How well do first-principles methods describe LiMgPtSb (F-43m)?

Lattice constant a
- calculated, DFT-PBEsol: 6.459 Å
- calculated, DFT-r2SCAN: 6.48 Å
- expt.: 6.308 Å (filled zincblende type)